* CuInP₂Se₆ monolayer isostructural with monolayer CuInP₂S₆, at +1% biaxial strain, relaxed from a polar start, dipole pointing up: r2SCAN+rVV10 (remark: this method missed its lab check) signed offset of the mobile cation above the layer's midplane 1.304 Å